Calculated properties

BaYAlSe4 (space group P2_1, no. 4) / r²SCAN+rVV10 / V/N 28 Å³ per atom
TiNiGe (space group P6_3mc, no. 186) / r2SCAN / enthalpy of formation -0.7 eV atom⁻¹
Mn3MoO6 (space group R-3m, no. 166) / r²SCAN+U / computed band gap 0.7 eV
C6H4O2S2 (space group P-1, no. 2) / r²SCAN+D4 / computed band gap 2.4 eV